Calculated properties

| Crystal | Symmetry | System | Functional | Remark | Result |
|---|---|---|---|---|---|
| the aqueous oxidation of the Ge-Si bond of GeHF2-SiH3 (a cluster model of SiGe) by H2O2 | - | 3 further explicit waters, etchant at 1 mol/L, multistep oxidation | PBE0-D3(BJ)/SMD//B3LYP-D4 | this method missed its lab check; ωB97M-V's barriers for Ge and SiGe are far above those from measured etch rates | Gibbs energy barrier at 25 °C (largest rise from the reactants or any minimum reached first) 80.2 kJ/mol; log10 of the Eyring rate per bond in s⁻¹ (25 °C, 1 mol/L of etchant) -1.3 |
| Mo (molybdenum) | #229 | (110) equi-biaxial tensile straining with free Poisson relaxation perpendicular to the plane | DFT-PBEsol | - | mean in-plane true stress (at 10% biaxial strain) 23.8 GPa; mean in-plane true stress (at 11% biaxial strain) 23.2 GPa; mean in-plane true stress (at 12% biaxial strain) 21.9 GPa |
| AuLaGe | #186 | after r2SCAN structural relaxation | LAK | - | ballistic conductance per area (across the (0001) plane) 0.0456 ×10¹⁵ S/m²; ballistic conductance per area (across the (10-10) plane) 0.0921 ×10¹⁵ S/m²; ballistic conductance per area (across the (11-20) plane) 0.0919 ×10¹⁵ S/m²; ballistic conductance per area (across the (10-11) plane) 0.0872 ×10¹⁵ S/m² |
| In | I4/mmm | (110) top surface, current along [1-11], single crystal with fully diffuse surfaces | r²SCAN + a Boltzmann size-effect model | - | thin-film resistivity at 295 K (5 nm thick) 18.2 μΩ cm; thin-film resistivity at 295 K (10 nm thick) 14.1 μΩ cm; thin-film resistivity at 295 K (20 nm thick) 11.9 μΩ cm |
| the aqueous cleavage of the Si-N bond of SiF3-NHSi(OH)3 (a cluster model of silicon nitride) by HF2⁻ | - | 3 further explicit waters, etchant at 1 mol/L, associative path | PBE0-D3(BJ)/SMD//B3LYP-D4 | this method missed its lab check; ωB97M-V's Si-N barriers are far below those from measured etch rates | Gibbs energy barrier at 25 °C (largest rise from the reactants or any minimum reached first) 22.4 kJ/mol; log10 of the Eyring rate per bond in s⁻¹ (25 °C, 1 mol/L of etchant) 8.9 |
| Co (0001), bare | - | reaction Ru(dmbd)(CO)3 → C9H9O3Ru* + H* (by C-H scission; Ru(dmbd)(CO)3 = tricarbonyl(2,3-dimethylbutadiene)ruthenium), lateral cell area 0.84 nm², under 10 Pa of gas | transition-state theory on r²SCAN+rVV10 | this method missed its lab check on sticking probabilities; assumes that the H is carried off; crowded by its periodic images; with estimated vibrations | log10 of the net rate per site in s⁻¹, ignoring competing reactions (150 °C) 4.2; log10 of the net rate per site in s⁻¹, ignoring competing reactions (250 °C) 4.1; log10 of the net rate per site in s⁻¹, ignoring competing reactions (350 °C) 4.1; log10 of the net rate per site in s⁻¹, ignoring competing reactions (450 °C) 4.1 |
| the gas-phase ion-pair formation e⁻ + GaO(OH) → GaO⁺ + OH⁻ + e⁻ | - | - | B2GP-PLYP-D3(BJ)//ωB97X-D3(BJ) | not checked against measurements | thermochemical threshold energy at 0 K 12.08 eV |
| low-density non-crystalline InGaZnO4 (mass density 5.24 g/cm³) | - | Zn atom (neighbours O at 1.89, 1.92 and 1.92 Å; H at 1.68 Å; nearest metal Ga at 2.82 Å; 1.68 Å from the defect) at an O vacancy holding two H (charge +1; as two H on metals; the missing O was bonded to 2 In and 2 Zn; nearest metals In at 2.0 Å, In at 2.2 Å, Zn at 2.2 Å, Zn at 2.3 Å and Ga at 3.4 Å) | DFT (r2SCAN) | a learned potential made the glass; this form is never the stable one in HSE06 | net s spin on the atom (in its PAW sphere) -0.009 electrons; net p spin on the atom (in its PAW sphere) 0.015 electrons; net d spin on the atom (in its PAW sphere) 0.085 electrons |
| β-Si3N4(0001) with 6.0 × 10¹⁴ NH2/cm² and 6.0 × 10¹⁴ NH/cm² | - | etch step (*N)SiF3 + H2(g) → *NH + SiHF3(g) (H2 breaking the last Si-N back bond; once the site has reacted with 2 HF; the site also has a dative bond), simulation box with 1.50 nm² in-plane area | transition-state theory on r²SCAN+rVV10 | this method missed its lab check on barriers; the reference surface relaxed to a lower form | log10 of the rate of crossing the barrier in s⁻¹ (from the gas at 1 Torr, per free site, 25 °C) -28.1; log10 of the rate of crossing the barrier in s⁻¹ (from the gas at 1 Torr, per free site, 250 °C) -14.6; log10 of the rate of crossing the barrier in s⁻¹ (from the gas at 1 Torr, per free site, 600 °C) -7.4 |
| non-crystalline In-Ga oxide of metal composition In:Ga = 1:2 | - | Ga atom (bonded to 4 O; 2.10 Å from the defect) at an O vacancy (charge +2; the missing O was bonded to 4 Ga; nearest metals Ga at 2.1 Å, Ga at 2.1 Å, Ga at 2.1 Å, Ga at 2.2 Å and Ga at 3.3 Å) | DFT (r2SCAN) | such values missed their lab check; a learned potential made the glass; the sign means little, as η is near 1 | quadrupole coupling C_Q of ⁷¹Ga 37.9 MHz; field-gradient asymmetry η 0.91 |
| amorphous In-Ga-Zn oxide (In:Ga:Zn = 1:1:2) | - | Zn atom (bonded to 4 O; 3.39 Å from the defect) at interstitial H (charge -1; as H on metal; nearest metals Zn at 1.7 Å, In at 2.1 Å, Zn at 2.3 Å, Ga at 2.6 Å and In at 3.2 Å) | DFT (r2SCAN) | such values missed their lab check; a learned potential made the glass; usually not the lowest form at this charge | quadrupole coupling C_Q of ⁶⁷Zn -7.8 MHz; field-gradient asymmetry η 0.63 |
| a-SiO2 | - | reaction Si-O + CH3OH → Si-OCH3 + H-O of one molecule with one Si-O bond, transition state for one 1.63 Å Si–O bond chosen for a low TS energy, attacked Si bonded to 4 O, leaving O bonded to 2 Si with a bond angle of 125° | r²SCAN+rVV10 | a learned potential made the glass | imaginary wavenumber with the rest of the glass held still 865 cm-1; distance from the attacked Si to the leaving O 1.90 Å; distance from the attacked Si to the molecule's O 1.74 Å; distance from the molecule's O to the transferred H 1.21 Å; distance from the leaving O to the transferred H 1.20 Å |